First-principles data

Formula; Case; Method; Shortest Mo–O bond [Å]; Length of the longest molybdenum–oxygen bond [Å]; d_min(Mo–Mo) [Å]; Maximum bond distance r_max(Mo–Mo) [Å]; d(Mo–N_ads) [Å]
Mo(110), with half a layer of O in threefold hollows (2×1); "surface Mo atom (bonded to 2 O and 10 Mo, and to N of the adsorbate; 0.9 Å below the adsorbate-free surface's top heavy atom) beside intact adsorbed NMe3, coverage 0.89 per nm²"; r²SCAN+rVV10; 2.06; 2.07; 2.57; 3.31; 2.64